First-principles data

r2SCAN+rVV10 predicts that an isolated slab with 8 metal-atom layers built from bulk ferroelectric Pca21 Hf$_{0.5}$Zr$_{0.5}$O$_2$ in the (101) orientation (polar axis c, Hf and Zr in alternate planes, with 3 HCl taken up on each face per 37 Å² cell) (remark: not checked against measurements; it may have no barrier to the lower form; only metastable) has a mean bond length of Cl bound to 1 cation (at the polarization's positive face) of 2.40 Å, a mean Bader charge of Cl bound to 1 cation (at the polarization's positive face) of -0.63 e, a mean bond length of Cl bound to 3 cations (at the polarization's positive face) of 2.74 Å, a mean Bader charge of Cl bound to 3 cations (at the polarization's positive face) of -0.69 e, a mean bond length of O bound to 3 cations (at the polarization's positive face) of 2.13 Å and a mean Bader charge of O bound to 3 cations (at the polarization's positive face) of -1.30 e.